Simulation summary

[GGA-PBEsol] 1T-TiSe2: E_form = -1.14 eV per atom